Calculated properties

Formula; System; Method; Remark; Result
m-hafnium dioxide; complex formed by a tin-for-hafnium substitution and a hydrogen interstitial, net spin moment: 1 μB for charge 0, 0 μB for charge -1, metastable defect configuration for charge 0; DFT-r2SCAN; "one charge is never the lowest (negative U); it has rearranged away from the named sites; this method missed its lab check"; "transition level above valence band (0/-1) 1.94 eV; transition level below conduction band (0/-1) 2.65 eV"
unmodified RuAl (110) surface; ordered monolayer of the phosphonic acid C11H25O3P (R-PO(OH)2 → RPO3H* + ½ H2, R = undecyl), 3.19 molecules per square nanometre, with 2 in the computational cell; rev-vdW-DF2; "not checked against measurements; r2SCAN+rVV10's magnetism here may be an artefact"; "reaction energy per molecule (from the uncoated surface and the gas, negative if favourable) -2.78 eV; reaction energy per area (from the uncoated surface and the gas, negative if favourable) -8.9 eV/nm²; work function of the uncoated surface 4.95 eV"
Ti at the coincidence interface of Rh(111) with N-terminated WC-type TaN(0001); one solute atom per 1.00 nm², matched at 16:13 surface cells, rotated by 13.9°, TaN strained by 1.5% and 1.5%; DFT-PBEsol; "the same calculation in r2SCAN missed its lab check; an idealized interface, with no sites tried inside the TaN; the fracture surfaces are metastable"; Rice-Wang change in the work of separation per solute atom (negative if embrittling) (solute on the TaN fracture surface) -0.24 eV
first transition state in the aqueous cleavage of the Si-O bond of Si(CH2SiH3)(OH)2-OSiH3 (a cluster model of a low-k film or a silane's monolayer) by water (helped by H3PO4); "3 further explicit waters, etchant at 1 mol/L, associative path; at this point: Si-O forms and 3 H transfers"; B3LYP-D4/C-PCM; -; "Si-O distance (bond to the leaving group) 1.816 Å; magnitude of the imaginary frequency 422 cm-1; Si-O distance (forming bond) 2.053 Å; angle between the forming bond and the bond to the leaving group 174 degrees"
Ru(0001) (clean surface); "surface Ru atom (bonded to 9 Ru, and to Hf of the adsorbate; level with the adsorbate-free surface's top heavy atom) beside intact adsorbed HfCp2Cl2, coverage = 0.99/nm2"; r2SCAN ΔSCF on r2SCAN+rVV10 geometries; "its lab check passed, but had no case like this; partly dissociated, with a bond stretched by over 18%"; "core-level Ru 3d5/2 binding-energy shift (relative to the substrate's own line) -0.44 eV; initial-state part of the Ru 3d5/2 shift (relative to the substrate's own line) -0.49 eV; final-state (screening) part of the Ru 3d5/2 shift (relative to the substrate's own line) 0.05 eV"
a-InGaZnO4 with 6.9 surface OH sites per nm²; "band of the Ga-O stretch of OH bonded to Ga (the lower in wavenumber of 2 such; one mode per cell) at the reacting site after the step O-ZrCl3* + H2O → O-ZrCl2(OH)* + HCl (earlier: ZrCl4 binds at O-H and loses Cl as HCl), supercell cross-section 1.2 nm²"; rev-vdW-DF2; "not checked against measurements; one small patch, and a learned potential made the glass; other bonds also changed, which the equation doesn't show; the product may have lower forms"; infrared intensity (per cell, field normal to the surface) 4.7 km/mol
Cu(111) (clean surface); "C atom (bonded to 3 H and O; one of 4 alike) of intact adsorbed Ge(OMe)4, coverage = 1.14/nm2"; r2SCAN ΔSCF on r2SCAN+rVV10 geometries; "its lab check passed, but had no case like this; at best metastable, as a reacted form is lower; the hole is probably overscreened in this small cell; a charge-transfer final state, so the main line may lie higher"; core-level C 1s binding energy (from the Fermi level, calibrated to one measured line) 286.11 eV
Si28B6P4O75 glass (a borophosphosilicate with Si, B and P in the atomic proportions 14:3:2); reaction Si-O + HBr → Si-Br + H-O of one molecule with one Si-O bond, avg. over 3 typical bond sites; r2SCAN+rVV10; "barely checked against measurements; the glass is a bond-switching model; probably about 0.2 eV too low, to judge by coupled cluster on molecules; at some sites the attacked bond doesn't fully break"; "transition-state energy (relative to the free gas and the empty glass) 1.69 eV; activation barrier (from the molecule's lowest state beside the bond) 2.02 eV"
aqueous oxidation of the Si-P bond of SiH2(OH)-PH2 (a cluster model of phosphorus-doped silicon) by H2O2 with HCl; 3 more explicit waters, c(etchant) = 1 mol/L, etchant preassembled, oxidation in multiple steps; ωB97M-V/SMD//B3LYP-D4; this method missed its lab check; "electronic energy of the reactant complex relative to the separated reactants -32.2 kJ/mol; electronic energy of the first transition state relative to the separated reactants (Si-O forms and 2 H transfers) 16.6 kJ/mol; electronic energy of the intermediate relative to the separated reactants (adduct) -2.9 kJ/mol; electronic energy of the second transition state relative to the separated reactants (P-O forms, Si-P breaks, O-O breaks and H transfer) 47.2 kJ/mol; electronic energy of the product complex relative to the separated reactants -466.1 kJ/mol"
α-quartz silicon dioxide; silver-for-silicon substitution, charge +1, spin 1, about C1 symmetry, nucleus: Ag with 4 O at 1.89 to 2.23 Å, part of the defect, 2.23 Å from the atom with the most spin; DD-PBE0 on HSE06 geometries; "a lower, rearranged state exists; may be spin-contaminated"; net spin on the atom (in its Voronoi cell) 0.043 electrons
gaseous MgCl(OMe); name: chloro(methoxo)magnesium; binary-encounter-Bethe (BEB) theory on G0W0 levels//ωB97X-D3(BJ); not checked against measurements; electron energy at the peak of the ionization cross section 70 eV
reaction SiH2I2* → SiH2I* + I* on Si-terminated PtSi(011) (axes b < a < c) precovered with 6.3 I per nm²; cell cross-section 1.58 nm^2; harmonic transition-state theory on r2SCAN+rVV10//rev-vdW-DF2; "the same calculation in rev-vdW-DF2 missed its lab check on clean surfaces' barriers; the barrier may be too high, as the path starts above the reactants' lowest state; the layer rearranges into a higher form than its reference, and a lower one may exist"; log10 of the reaction probability per collision from the gas (300 °C, if the layer doesn't block it) -16.7